First-principles data

With DFT (r2SCAN), we obtain for Si4GeSn3 [R3m] (+2% biaxial strain in the (0001) plane, other dimensions held) a density of states within about 0.2 eV of the Fermi level of 0.127 states/eV per atom and a mean in-plane stress, positive in tension of 2.558 GPa.
With DFT (PBEsol), we obtain for CuSnBi [P63mc] a density of states within about 0.2 eV of the Fermi level of 0.410 states/eV per atom.